Computed values

- selenium-doped R3m InGaZnO$_4$ with a dopant concentration of 1.4×10²¹ cm⁻³ (11.1% of the gallium sites), crystal with Ga and Zn in separate layers, periodic array of neutral dopants, at the undoped r2SCAN lattice, site symmetry m, no spin-orbit coupling: TASK on r2SCAN geometries (remark: not checked against measurements; another form is close in energy, and other methods may prefer it) percentage contribution of selenium to the conduction band minimum (CBM) 1.9 %, conduction band edge spin splitting (minority minus majority) 0.020 eV